Simulation summary

Within DFT (r2SCAN), Sr2AuAs (Fm-3m) is found to have a volume per atom of 27.6 Å^3/atom. Within hybrid DFT (HSE06), the Nb-W-Mo compound Nb4W3Mo2 (No. 164) is found to have a volume per atom of 16.5 Å^3/atom.